r2SCAN+D3(BJ) gives the neutral point defect V$_\text{Ba}$ in BaAgGa$_6$ in No. 123 (32-atom cell, from the pure elements) (remark: doubtful: it includes the strain energy of another functional's geometry) a formation energy E$_f$ of 3.67 eV.
r2SCAN+rVV10 predicts that the neutral point defect Al$_\text{Mn}$ in MnPd$_6$Al in No. 123 (32-atom cell, from the pure elements) (remark: doubtful: it includes the strain energy of another functional's geometry) has a formation energy E$_f$ of -0.83 eV.
OFR2 gives the neutral point defect Cd$_\text{Pb}$ in Zr$_5$CdPb$_3$ in No. 193 (36-atom cell, from the pure elements) (remark: doubtful: it includes the strain energy of another functional's geometry) a formation energy E$_f$ of 0.99 eV.
MACE-MPA-0 (machine-learned potential) gives the neutral point defect V$_\text{Sr}$ in SrAgIn$_2$ in No. 63 (32-atom cell, from the pure elements) a formation energy E$_f$ of 1.93 eV.
r2SCAN gives the neutral point defect Vac$_\text{F}$ in cubic perovskite potassium vanadium trifluoride (40-atom cell, from the pure elements) (remark: not the ground state) a formation energy E$_f$ of 6.31 eV.
MACE-MPA-0 (machine-learned potential) gives the neutral point defect V$_\text{Ba}$ (site 2 of 2) in Ba$_8$AgAs$_5$ in No. 82 (28-atom cell, from the pure elements) a formation energy E$_f$ of 1.61 eV.
r2SCAN predicts that the neutral point defect V$_\text{W}$ in BaSrCoWO$_6$ in No. 216 (40-atom cell, from the pure elements) (remark: not the ground state; doubtful: the run may have ended in a false, metastable or unconverged electronic or spin state) has a formation energy E$_f$ of 7.77 eV.
vdW-DF3-opt1 predicts that a neutral Ta interstitial in TaW3S4Se4 in Imm2 (24-atom cell, from the pure elements) (remark: doubtful: it includes the strain energy of another functional's geometry) has a formation energy E$_f$ of 1.01 eV.
PET-OMat-S (machine-learned potential) predicts that the neutral point defect V$_\text{Cu}$ in LiCuAl$_2$Se$_4$ in No. 121 (32-atom cell, from the pure elements) has a formation energy E$_f$ of 0.43 eV.
PBEsol+D3(BJ) gives a neutral H interstitial in BaPbF6 in R-3m (24-atom cell, from the pure elements) (remark: doubtful: it includes the strain energy of another functional's geometry) a formation energy E$_f$ of -0.35 eV.
LDA predicts that the neutral point defect V$_\text{Al}$ (4-fold site) in NiZn$_2$Al$_6$ in No. 157 (27-atom cell, from the pure elements) (remark: doubtful: it includes the strain energy of another functional's geometry) has a formation energy E$_f$ of 1.33 eV.
r2SCAN+SOC gives the neutral point defect V$_\text{Au}$ (site 3 of 3) in Ca$_2$MgAu$_4$Ga$_3$ in No. 115 (30-atom cell, from the pure elements) (remark: doubtful: it includes the strain energy of another functional's geometry) a formation energy E$_f$ of 1.79 eV.
r2SCAN+D3(BJ) predicts that the neutral point defect V$_\text{Sb}$ (site 4 of 6) in In$_7$AsSb$_6$ in No. 160 (42-atom cell, from the pure elements) (remark: doubtful: it includes the strain energy of another functional's geometry) has a formation energy E$_f$ of 2.78 eV.
r2SCAN gives a neutral Ag vacancy (site 2 of 4) in Ag5Cu3 in P-4m2 (32-atom cell, Cu-rich) a formation energy E$_f$ of 0.91 eV.
PBEsol gives the neutral point defect V$_\text{Hf}$ (next to 6 N) in Hf$_8$C$_3$N$_3$S$_2$ in No. 164 (48-atom cell, from the pure elements) a formation energy E$_f$ of 2.52 eV.
MACE-MPA-0 (machine-learned potential) predicts that the neutral point defect H$_\text{i}$ in NbO-type tungsten mononitride (48-atom cell, N-rich) has a formation energy E$_f$ of 0.02 eV.
r2SCAN-L gives a neutral Al-on-Sb antisite in Fr2AlSb2 in C2/c (30-atom cell, from the pure elements) (remark: doubtful: it includes the strain energy of another functional's geometry) a formation energy E$_f$ of 0.79 eV.
PBEsol predicts that the neutral point defect V$_\text{Sr}$ in SrAu$_4$Sb in No. 216 (24-atom cell, from the pure elements) has a formation energy E$_f$ of 3.38 eV.
PBEsol predicts that the neutral point defect V$_\text{Zn}$ in HfZrMoZn in No. 99 (32-atom cell, from the pure elements) has a formation energy E$_f$ of 1.77 eV.
GAM gives the neutral point defect V$_\text{Zn}$ (site 3 of 4) in Cd$_3$Zn$_4$O$_7$ in No. 160 (42-atom cell, from the pure elements) (remark: doubtful: it includes the strain energy of another functional's geometry) a formation energy E$_f$ of 5.28 eV.
r2SCAN+SOC gives the neutral point defect V$_\text{S}$ (site 3 of 5) in Pb$_{10}$S$_9$Se in No. 12 (40-atom cell, from the pure elements) (remark: doubtful: it includes the strain energy of another functional's geometry) a formation energy E$_f$ of 2.22 eV.
HSE06 predicts that a neutral Al-on-In antisite (site 2 of 5) in In5Al3P7Sb in Pm (32-atom cell, from the pure elements) (remark: doubtful: it includes the strain energy of another functional's geometry) has a formation energy E$_f$ of -0.74 eV.
SOGGA predicts that a neutral Ag vacancy (site 5 of 7) in AuAg14Zn in Amm2 (32-atom cell, from the pure elements) (remark: doubtful: it includes the strain energy of another functional's geometry) has a formation energy E$_f$ of 1.23 eV.
LDA gives the neutral point defect V$_\text{Te}$ (site 5 of 6) in Mg$_3$Cd$_2$HgTe$_6$ in No. 8 (36-atom cell, from the pure elements) (remark: doubtful: it includes the strain energy of another functional's geometry) a formation energy E$_f$ of 3.13 eV.
PBEsol gives the neutral point defect V$_\text{Ba}$ in Ba$_2$MgZn$_3$Al$_4$ in No. 115 (30-atom cell, from the pure elements) a formation energy E$_f$ of 3.31 eV.
HSE06 gives the neutral point defect Nb$_\text{Ni}$ in Nb$_2$PtNi in No. 139 (36-atom cell, from the pure elements) (remark: doubtful: it includes the strain energy of another functional's geometry) a formation energy E$_f$ of 0.99 eV.
LDA predicts that the neutral point defect V$_\text{P}$ (site 1 of 4) in Ga$_4$Al$_3$P$_7$ in No. 44 (28-atom cell, from the pure elements) (remark: doubtful: it includes the strain energy of another functional's geometry) has a formation energy E$_f$ of 3.85 eV.
HSE06 gives the neutral point defect V$_\text{O}$ in MgZnO$_2$ in No. 122 (under +0.75% of biaxial strain in the (001) plane, 32-atom cell, from the pure elements) (remark: doubtful: it includes the strain energy of another functional's geometry) a formation energy E$_f$ of 5.03 eV.
MS1 gives the neutral point defect V$_\text{Hf}$ (site 1 of 2) in Hf$_4$InTe$_8$ in No. 166 (26-atom cell, from the pure elements) (remark: doubtful: it includes the strain energy of another functional's geometry) a formation energy E$_f$ of 2.27 eV.
r2SCAN gives the neutral point defect V$_\text{Au}$ in Mg$_4$Sc$_5$Au in No. 123 (40-atom cell, from the pure elements) a formation energy E$_f$ of 2.71 eV.
r2SCAN gives the neutral point defect Fe$_\text{Co}$ (next to 12 Co) in FeCo$_7$ in No. 225 (32-atom cell, Fe-rich) a formation energy E$_f$ of 0.00 eV.
r2SCAN predicts that the neutral point defect V$_\text{Co}$ (site 1 of 3) in NbWMoCo$_5$ in No. 38 (32-atom cell, from the pure elements) (remark: doubtful) has a formation energy E$_f$ of 1.01 eV.